First-principles data

SevenNet-l3i5 (machine-learned potential) gives Cr5Si in Cmmm an energy of formation of -0.2 eV/atom.
PBEsol predicts that RuPt₄NiGe₄ (ruthenium platinum nickel germanide) in Amm2, No. 38 has an energy of formation of -0.4 eV/atom.